| Formula | System | Method | Remark | Segregation energy from a substitutional site in bulk Cu (negative if bound) [eV] |
|---|---|---|---|---|
| Si-doped Σ7 (321)[-111] symmetric tilt grain boundary in fcc Cu | Cu substitutional site, 1.1 Å off the boundary plane, 1 solute/0.96 nm² | r2SCAN | this method missed its lab check | -0.13 |